Formula; Space group; System; Method; Remark; Result
MnPRb; P4/nmm, tetragonal; neutral phosphorus vacancy defect (Vac_P), 24-site supercell; LDA; doubtful: the run may have ended in a false, metastable or unconverged electronic or spin state; "average DOS within approximately ±0.4 eV of the Fermi level 0.748 states/eV per atom; spin polarization around the Fermi energy -35.76 %; total spin magnetic moment of the cell 16.42 Bohr magnetons; largest on-site spin moment 2.774 Bohr magnetons"
CuGa₃La₂Zn₄; P4̄m2, tetragonal; neutral gallium vacancy defect (Vac_Ga) (4-fold site), 30-site supercell; r2SCAN; -; average DOS within approximately ±0.4 eV of the Fermi level 0.478 states/eV per atom
Hf4ZnInN2; P-6m2; -; PBEsol; -; average DOS within approximately ±0.4 eV of the Fermi level 0.328 states/eV per atom
AlGaInIr₂PdTa₃; Pm, monoclinic; -; r2SCAN; -; "average DOS within approximately ±0.4 eV of the Fermi level 0.455 states/eV per atom; alloy formation enthalpy from the Amm2 parent compounds Ta₃Ir₂PdGaAl₂ and Ta₃Ir₂PdGaIn₂ 5.179 meV/atom"